hybrid DFT (HSE06) predicts that a phosphorus atom occupying a sulfur lattice site (site 5 of 7) in Cd₅Zn₃S₇Se [P3m1] (sublattice concentration 1/21) (remark: doubtful: it includes the strain energy of another functional's geometry) has a substitution energy of 2.86 eV.
DFT (PBEsol) gives YbFeGe [C2/m] an electron spin polarization in an energy window around EF of -16.65 % and a maximum local spin moment of 1.282 Bohr magnetons.
DFT (r2SCAN) predicts that MgMoRh2 [P4/mmm] has an a-axis length of 2.863 Å and a unit cell dimension c of 7.162 Å.
GW (G₀W₀@r2SCAN) predicts that Sb substituting for Ga in β-GaS [P63/mmc] (1 in 16) has a computed maximum bandgap in the neighbourhood of the Fermi energy of 1.599 eV and a computed electronic gap between occupied and empty levels of 1.599 eV. In the lab, undoped GaS (P63/mmc) shows a band gap of 2.5 eV.
mBEEF predicts that Ba₃Zr₂PbO₉ [P-3m1] has a formation energy from the elements of -3.06 eV per atom.
v2-sregTM predicts that a 2D sheet of VSb₃Se₈ [R-3m] (1 ML) (remark: doubtful) has an electron spin polarization in an energy window around EF of 15.72 %.
r2SCAN+rVV10 predicts that Ca₈Pd₅AuZn₂ [Fmm2] has a formation energy from the elements of -0.60 eV per atom.
hybrid DFT (HSE06) gives a (100) slab of HfTiTa₂Ge₂ [I4mm] (thickness t = 7.6 Å) a computed bandgap energy of 0.00 eV.
PBEsol+DMFT predicts that a (110) slab of TiSnS₃Se [Imm2] (thickness t = 5.0 Å) has a largest paramagnetic-state d-shell local moment at long times of 0.083 Bohr magnetons, a highest instantaneous on-site magnetic moment of the d electrons of 1.491 Bohr magnetons and a mass enhancement m*/m of 1.086.
r2SCAN+rVV10 predicts that As substituting for Se (site 2 of 5) in Zr2Sn2S3Se5 [P3m1] (1 in 20) has a substitution energy of 2.21 eV.
DFT (LDA) predicts that a neutral carbon antisite on the nitrogen site in Ti₈C₃N₂ [C2/m] (periodic cell with 26 atoms) has a density of states within about 0.4 eV of the Fermi energy of 0.475 states/eV per atom.
SevenNet-l3i5 (machine-learned potential) predicts that Ca₂Au₆Sb [P-3m1] has a minimum optical phonon frequency ω_min at the Γ point (imaginary modes negative) of 26.74 cm-1.
HSEsol gives the (10-10) surface of HfPo [P63/mmc] (6.4 Å film) a computed bandgap energy of 0.37 eV.
hybrid DFT (HSE06) predicts that a (010) slab of WInO₄ [Cmmm] (thickness t = 3.5 Å) has a computed bandgap energy of 0.00 eV.
DFT (r2SCAN) predicts that VGe₂O₆ [C2/c] has a net magnetic moment μ of 0.11 μB/atom.
PBEsol+DMFT gives a (11-20) slab of manganese selenide [P6₃/mmc] (thickness t = 3.8 Å) (remark: not the ground state) a largest paramagnetic-state d-shell local moment at long times of 4.177 Bohr magnetons and a highest instantaneous on-site magnetic moment of the d electrons of 4.252 Bohr magnetons.